Computed values

compound & space group & case & functional & remark & result \\
\hline
diamond cubic Si & Fd-3m & Au on Si's site next to N on Si's site, charge -1, Cs symmetry, local vibrational mode: the 2nd highest of 2 & RPBE at r2SCAN's lattice & - & harmonic wavenumber for a supercell of 64 lattice sites with single-k-point sampling 623 cm⁻¹ \\
bare AlN(10-10) & - & band of the antisymmetric deformation of CH3 bonded to N (the higher in wavenumber of 2 such; 2 modes per cell) at the reacting site after the step SiMe3(NMe2) → SiMe3* + NMe2*, 0.9 nm² cell & rev-vdW-DF2 & the product may have lower forms & intensity-weighted ⟨ν̃_harm⟩ 1447 cm⁻¹ \\
wurtzite GaN & P63mc & S on N's site next to interstitial N, charge 0, Cs symmetry, local vibrational mode: the 3rd highest of 4, an asymmetric Ga-S-Ga stretch, in a phonon gap & PBEsol at r2SCAN's lattice & its lab check passed, but had no case like this & vibrational frequency in the harmonic approximation 509 cm⁻¹ \\
β-Si3N4(0001) with surface densities of 6.0 nm⁻² for NH2 and 6.0 nm⁻² for NH & - & band of the twist of NH2 bonded to two Si (mixed with the Mo-N stretch of N bonded to Mo and Si; the higher in wavenumber of 2 such; one mode per cell) at the reacting site after the step N-MoF5* + NH3 → N-MoF4(NH2)* + HF (earlier: MoF6 binds at N-H and loses F as HF; one surface proton had also moved), computational cell 1.5 nm² in area & r2SCAN+rVV10 & such values missed their lab check in r2SCAN+rVV10; the product may have lower forms & vibrational frequency in the harmonic approximation 1127 cm⁻¹ \\
adsorbate-free Cu(111) & - & band of the bend of CH bonded to two C (mixed with the C-C stretch of CH bonded to two C; bend of CH bonded to two C and Cu; the 4th highest in wavenumber of 8 such; one mode per cell) at the reacting site after the step aniline → NHPh* + H* (aniline dissociates at a bond to H), computational cell 0.9 nm² in area & rev-vdW-DF2 & such values missed their lab check in r2SCAN+rVV10; the product may have lower forms & vibrational frequency in the harmonic approximation 1054 cm⁻¹ \\
(101) surface of α-cristobalite SiO2 with 4.9 OCH3 groups per nm² & - & band of the antisymmetric C-H stretch of CH3 bonded to O (16 modes per cell), computational cell 1.6 nm² in area & DFT (PBEsol) & such values missed their lab check in r2SCAN+rVV10 & intensity-weighted ⟨ν̃_harm⟩ 3007 cm⁻¹ \\
otherwise H-covered 3C-SiC(001)-2×1 & - & band of the Si-H stretch of SiH bonded to two C and Si (one mode per cell) at the reacting site after the step C2H2(g) → C2H2* (at the two atoms of one dimer (bare Si and bare Si)), computational cell 1.5 nm² in area & rev-vdW-DF2 & the product may have lower forms & vibrational frequency in the harmonic approximation 2083 cm⁻¹ \\
bixbyite indium oxide & - & H in an interstitial position neighboring an O vacancy, charge +1, C1 symmetry, local vibrational mode: the highest of 3 & PBEsol at r2SCAN's lattice & the H fills the vacancy & vibrational frequency in the harmonic approximation 1022 cm⁻¹ \\
adsorbate-free monoclinic HfO2(-111) & - & band of the Mo-Cl stretch of Cl bonded to Mo (one mode per cell) at the reacting site after the step MoO2Cl2 → MoO2Cl* + Cl*, computational cell 1.3 nm² in area & rev-vdW-DF2 & such values missed their lab check in r2SCAN+rVV10; the product may have lower forms & vibrational frequency in the harmonic approximation 403 cm⁻¹ \\
diamond-cubic Ge & Fd-3m & interstitial H next to interstitial O, at the measured lattice, charge +1, C2 symmetry, local vibrational mode: the 2nd highest of 5, a bend or wag of H across its bond to O & RPBE & - & harmonic wavenumber for a supercell of 64 lattice sites with single-k-point sampling 1037 cm⁻¹ \\
zinc-blende GaAs & F-43m & Sn on Ga's site next to interstitial H, charge 0, C3v symmetry, local vibrational mode: the highest of 2, mainly a stretch of Sn-H & DFT (r2SCAN) & - & vibrational frequency in the harmonic approximation 1452 cm⁻¹; harmonic wavenumber for a supercell of 64 lattice sites with single-k-point sampling 1470 cm⁻¹; harmonic frequency with the defect's H replaced by D 1030 cm⁻¹ \\
beta-gallium oxide & C2/m, no. 12 & N in an interstitial position, charge 0, at a 3-fold site of O, C1 symmetry, local vibrational mode: the only one, mainly a stretch of O-N & PBEsol at r2SCAN's lattice & its lab check passed, but had no case like this & vibrational frequency in the harmonic approximation 1250 cm⁻¹ \\
gaseous MoF2Cl⁻ & - & quintet, anion of: chlorodifluoromolybdenum & ωB97X-D3(BJ) & - & harmonic vibrational wavenumber (mode 1 of 6, in increasing order) 62 cm⁻¹; harmonic vibrational wavenumber (mode 2 of 6, in increasing order) 106 cm⁻¹; harmonic vibrational wavenumber (mode 3 of 6, in increasing order) 190 cm⁻¹; harmonic vibrational wavenumber (mode 4 of 6, in increasing order) 296 cm⁻¹; harmonic vibrational wavenumber (mode 5 of 6, in increasing order) 504 cm⁻¹; harmonic vibrational wavenumber (mode 6 of 6, in increasing order) 556 cm⁻¹ \\
α-Al2O3(0001) (hydroxylated, bridging OH: 15.3 nm⁻²) & - & band of the O-H stretch of hydrogen-bonded OH bonded to two Al (mixed with the O-H stretch of weakly hydrogen-bonded OH bonded to two Al; the highest in wavenumber of 3 such; one mode per cell) at the reacting site after the step O-H* + SiMe3Cl → O-SiMe3* + HCl, computational cell 1.4 nm² in area & DFT (PBEsol) & such values missed their lab check in r2SCAN+rVV10; the product may have lower forms & vibrational frequency in the harmonic approximation 3651 cm⁻¹ \\
gaseous GaO2⁺ & - & triplet, cation of: gallium dioxide & ωB97X-D3(BJ) & a ground state's spin is unsure & harmonic vibrational wavenumber (mode 1 of 4, in increasing order) 163 cm⁻¹; harmonic vibrational wavenumber (mode 2 of 4, in increasing order) 167 cm⁻¹; harmonic vibrational wavenumber (mode 3 of 4, in increasing order) 684 cm⁻¹; harmonic vibrational wavenumber (mode 4 of 4, in increasing order) 853 cm⁻¹ \\
α-tin monoxide & - & H in an interstitial position neighboring Y replacing Sn, charge 0, C4v symmetry, local vibrational mode: the 2nd highest of 2, a bend or wag of H across its bond to Y, 2-fold degenerate & PBEsol at r2SCAN's lattice & - & vibrational frequency in the harmonic approximation 585 cm⁻¹ \\